Calculated properties

[HSE06 on r²SCAN geometries] a-InGaZnO4 (cooling rate 3 K/ps), Ga atom (bonded to 5 O; 3.67 Å from the defect) at interstitial H (charge -1; as H on metal; nearest metals Zn at 1.6 Å, Ga at 2.0 Å, Zn at 2.2 Å, Zn at 2.8 Å and Ga at 2.9 Å) (remark: such values missed their lab check; a learned potential made the glass; usually not the lowest form at this charge): ⁷¹Ga NMR quadrupolar coupling parameter C_Q = 29.2 MHz
[LAK on r²SCAN geometries] Ga2O3 (amorphous), Ga atom (bonded to 4 O; to 5 O without the defect; 3.86 Å from the defect) at interstitial H (charge -1; as H on metal; nearest metals Ga at 1.6 Å, Ga at 2.5 Å, Ga at 2.6 Å, Ga at 2.8 Å and Ga at 3.7 Å) (remark: such values missed their lab check; a learned potential made the glass; usually not the lowest form at this charge; includes a lasting rearrangement of the glass): ⁷¹Ga NMR quadrupolar coupling parameter C_Q = 9.9 MHz